Simulation summary

When the reaction O-[C8H11O2Si]* + HfCl4 → O-HfCl3* + [C8H11O2Si]Cl at a full inhibitor layer of trimethoxy(phenyl)silane (bound by SiPh(OMe)3 + H* → SiC8H11O2* + CH4O; 2.1 per nm²) on amorphous SiO2 with 4.1 OH per nm² (1.45 nm² cell) is calculated with r2SCAN+rVV10 (remark: one patch of a glass that a learned potential made; the slab has a lower form), the reacting Si-Cl distance at the transition state is 2.26 Å, the reacting Hf-O distance at the transition state is 2.12 Å, the reacting Si-O distance at the transition state is 2.10 Å and the reacting Hf-Cl distance at the transition state is 2.67 Å.
We ran HSE06 ΔSCF on HSE06+D3(BJ) geometries on an Al atom (bonded to 4 O at 1.72 to 1.79 Å; 5.6 Å into the amorphous Al2O3 from the interface) in a stack of amorphous Al2O3 on monolayer MoS2 (remark: atoms' shifts narrowly missed their lab check; one small model of the interface; the frozen core made Al's shifts 12% off in test molecules) and found that its core-level Al 2p binding-energy shift (relative to the mean line inside the amorphous Al2O3) is -0.08 eV.
We ran r2SCAN + spin-orbit coupling on C15 ZrMo<sub>2</sub> (remark: not checked against measurements) and found that its ballistic conductance per area (across the (001) plane) is 0.620 ×10¹⁵ S/m², its ballistic conductance per area (across the (110) plane) is 0.627 ×10¹⁵ S/m², its ballistic conductance per area (across the (111) plane) is 0.610 ×10¹⁵ S/m² and its ballistic conductance per area (mean over all planes) is 0.624 ×10¹⁵ S/m².
We ran HSE06 hybrid DFT on a Si dangling bond (backed by two O and one Si) with B in place of the Si near the interface of SiO2 on Si0.75Ge0.25(110) strained to Si (1.4 Å from interface 1 on the amorphous SiO<sub>2</sub> side) (remark: one site in one model; shallow levels aren't counted) and found that its stable charge across the gap of Si0.75Ge0.25 is 0.00 e.
We ran r2SCAN ΔSCF on r2SCAN+rVV10 geometries on an N atom (in C6H14NSi; bonded to 2 C and Si) of reacted SiH3(NiPr2) (split into C6H14NSi (on Ru) and 3 × H (on Ru)) on bare Ru(0001) (coverage 0.99 per nm²) (remark: not checked against measurements; other products may be lower) and found that its core-level N 1s binding-energy shift (relative to N bonded to 2 C and Si in gaseous SiH3(NiPr2), after adding the adsorbate-free surface's work function) is -0.80 eV, its initial-state part of the N 1s shift (relative to N bonded to 2 C and Si in gaseous SiH3(NiPr2), after adding the adsorbate-free surface's work function) is 1.52 eV and its final-state (screening) part of the N 1s shift (relative to N bonded to 2 C and Si in gaseous SiH3(NiPr2), after adding the adsorbate-free surface's work function) is -2.32 eV.
When aqueous [CoF3(H2O)2]⁻ (trigonal bipyramidal, quartet) is calculated with B3LYP-D4/C-PCM with no outer waters, the highest harmonic wavenumber is 3828 cm-1.
When the reaction Si-C + H2O → Si-OH + H-C of one molecule with one Si-C bond in hybrid organosilica glass (SiCOH) with CH<sub>2</sub> substituted for one in four bridging oxygens (simulation cell Si<sub>32</sub>C<sub>16</sub>O<sub>48</sub>H<sub>32</sub>) (scissile bond of 1.84 Å chosen to give a low-energy transition structure, attacked Si center bearing 2 O and 2 C, departing C bearing 2 H and 2 Si, angled 105°, 113° and 122° from that bond) is calculated with PBE0-D3(BJ) on r2SCAN+rVV10 geometries (remark: not checked against measurements; the glass is a bond-switching model), the energy of the molecule beside the bond before it reacts (relative to the free gas and the empty glass) is -0.38 eV.
When a 4-layer stack of MoS2 in AbA BcB CbC BcB stacking (sites lettered from the bottom, anions in capitals) is calculated with rev-vdW-DF2 (remark: not checked against measurements), the lattice constant (fixed at the lone layer's) is 3.163 Å, the interlayer binding energy (per interface) is 22.73 meV/Å², the electrostatic potential step (vacuum above minus below) is -63.1 mV and the out-of-plane 2D polarization (positive upward) is -0.559 pC/m.
We ran r2SCAN+rVV10 on the reaction Hf(NEtMe)4 → Hf(NEtMe)3* + NEtMe* (Hf(NEtMe)4 = tetrakis(ethylmethylamido)hafnium) on amorphous WO<sub>3</sub> surface bearing 4.1 OH groups per square nanometer, a model of the native oxide on W metal (slab cell with a surface area of 1.46 nm²) (remark: not checked against measurements; one patch of a glass that a learned potential made) and found that its reaction energy (from the separated reactants to the adsorbed products, with the surface annealed) is -2.31 eV.
When the reaction NH2* + H* → NH* + H2(g) (elimination from an adsorbed fragment; the group's H leaves with the other site's H) at two neighbouring top atoms (Ga-NH2 and Ga-H) on otherwise H-covered GaN(0001) (H on three top atoms in four, 1.05 nm² cell) is calculated with RPBE//r2SCAN+rVV10 (remark: not checked against measurements; the surface rearranged as it relaxed), the activation barrier is 1.83 eV and the reverse barrier (from the adsorbed products) is 0.73 eV.
We ran ωB97M-V//ωB97X-D3(BJ) on gaseous Mo(acac)⁻ (quintet, anion of: (acetylacetonato)molybdenum) (remark: a ground state's spin is unsure; spin-contaminated) and found that its electronic energy of the septet relative to the quintet is -0.02 eV.
When the (H<sub>i</sub> + Zr<sub>Hf</sub>) complex in baddeleyite-type hafnium(IV) oxide (charge -1, atom: O with 3 Hf at 2.09 to 2.29 Å and 1 Zr at 2.26 Å, 2.2 Å from the defect) is calculated with HSE06 ΔSCF on r2SCAN geometries (remark: such values missed their lab check), the core-level O 1s binding-energy shift (relative to the same site in the perfect crystal) is -0.59 eV and the core-level O 1s binding-energy shift (relative to the mean over O's sites in the perfect crystal) is -0.33 eV.
When N interstitial at the asymmetric Σ75 (3 -4 0)/(2 -11 10) grain boundary in bcc Mo (52.2°) (site 2 of 147, sorted from most to least stable with an ML potential, 0.67 solute atoms nm⁻²) is calculated with PBEsol + Landauer transport (remark: the same calculation in r2SCAN missed its lab check on pure metals' clean boundaries), the specific resistance added to the clean boundary's is 0.020 fΩ m², the specific resistance is 0.926 fΩ m², the mean electron reflection probability (incident from the (3 -4 0) grain) is 53.3 %, the mean electron reflection probability (incident from the (2 -11 10) grain) is 52.6 % and the Landauer conductance per area is 0.5718 ×10¹⁵ S/m².
We ran HISS on the (V<sub>Si</sub> + Bi<sub>Si</sub>) complex in elemental silicon (overall spin moment 1 μB when the defect charge is 0, 2 μB when it is -1) (remark: the spin is unsure; may be a broken-symmetry spin state; such values missed their lab check) and found that its emission width at 0 K (electron capture at charge 0) is 0.10 eV and its emission width at 0 K (hole capture at charge -1) is 0.12 eV.
We ran DFT (PBEsol) on trigonal strontium aluminum silicide SrAl<sub>2</sub>Si<sub>2</sub> (space group P-3m1, No. 164) (cell and coordinates from the r²SCAN meta-GGA) and found that its ballistic conductance per area (across the (0001) plane) is 0.0795 ×10¹⁵ S/m², its ballistic conductance per area (across the (10-10) plane) is 0.135 ×10¹⁵ S/m², its ballistic conductance per area (across the (11-20) plane) is 0.137 ×10¹⁵ S/m² and its ballistic conductance per area (across the (10-11) plane) is 0.127 ×10¹⁵ S/m².
We ran PBEsol on r2SCAN geometries on N on O's site (4.3 Å into the monoclinic HfO2(010) from the electrode's outer plane; nearest its centre are N at 0.0 Å, Hf at 2.1 Å and Hf at 2.2 Å) in a stack of (010)-oriented monoclinic HfO<sub>2</sub> between two (001)-oriented TiN electrodes (remark: atoms' shifts narrowly missed their lab check; one small model of the interface; the stack has a lower, rebuilt form; includes a wider rearrangement of the stack) and found that its initial-state O 1s binding-energy shift caused by the defect (one atom 2.7 Å from the defect's centre, the higher in value of 2 sorts there) is 0.25 eV, its initial-state O 1s binding-energy shift caused by the defect (mean over 2 atoms 2.8 Å from the defect's centre) is -0.12 eV, its initial-state O 1s binding-energy shift caused by the defect (one atom 3.1 Å from the defect's centre) is 0.55 eV, its initial-state O 1s binding-energy shift caused by the defect (one atom 3.4 Å from the defect's centre) is -0.20 eV, its initial-state O 1s binding-energy shift caused by the defect (one atom 3.6 Å from the defect's centre) is 0.09 eV and its initial-state Hf 4f binding-energy shift caused by the defect (one atom 3.7 Å from the defect's centre) is 0.04 eV.